Simulation summary

* Pt9ZnSn2 [P4/mmm]: r2SCAN average partial charge on platinum by Bader partitioning -0.36 e, average partial charge on zinc by Bader partitioning 0.79 e, average partial charge on tin by Bader partitioning 1.24 e
* monoclinic VBa2S4 [P21/m]: HSE06 calculated smallest direct gap 1.49 eV
* InGeSbO6 [P42nm]: r2SCAN In 5s electron count per atom (filled states) 0.5, band center ε_5s − E_VBM of occupied In states -5.51 eV, In 5p electron count per atom (filled states) 0.7, band center ε_5p − E_VBM of occupied In states -3.68 eV, Ge 4s electron count per atom (filled states) 0.6, band center ε_4s − E_VBM of occupied Ge states -8.12 eV
* Ti2FeRh [Fm-3m]: r2SCAN Ti 3d electron count per atom (filled states) 2.8, titanium 3d band centre (filled states only, Fermi level at zero) -2.45 eV, Fe 3d electron count per atom (filled states) 6.9, iron 3d band centre (filled states only, Fermi level at zero) -2.05 eV, Rh 4d electron count per atom (filled states) 8.2, rhodium 4d band centre (filled states only, Fermi level at zero) -3.80 eV
* YTaGe [P4/nmm]: r2SCAN saturation magnetic polarisation Js 0.12 T, spin polarization at the Fermi level 31 %
* monoclinic CaB2N2H10 [C2]: HSE06 calculated E_gap 5.18 eV
* monoclinic C13H13BrO3 [Cc]: r2SCAN+rVV10 average Bader volume per C atom 8.9 Å3, average Bader volume per H atom 6.3 Å3, average Bader volume per O atom 15.3 Å3, average Bader volume per Br atom 34.7 Å3
* tetragonal AlCr2 [I4/mmm]: r2SCAN d ln M/d ln V 1.62, hydrostatic bulk modulus 117 GPa
* orthorhombic Ag2SrTeSe4 [Imma]: r2SCAN+rVV10 ε″ (interband, 3 eV) 6.5, ε″ (interband, 5 eV) 4.6
* tetragonal PtIr9Rh2 [P4/mmm]: r2SCAN ε1 at 633 nm -27, imaginary dielectric function ε2(633 nm) 37
* monoclinic La3CBr5 [C2/c]: r2SCAN+rVV10 average partial charge on lanthanum by Bader partitioning 1.85 e, average partial charge on carbon by Bader partitioning -1.83 e, average partial charge on bromine by Bader partitioning -0.74 e
* YRh2In [P4/mmm]: r2SCAN Y 4d partial density of states at the Fermi level per eV per Y atom 0.061, Rh 4d partial density of states at the Fermi level per eV per Rh atom 0.12, In 5s partial density of states at the Fermi level per eV per In atom 0.060, In 5p partial density of states at the Fermi level per eV per In atom 0.18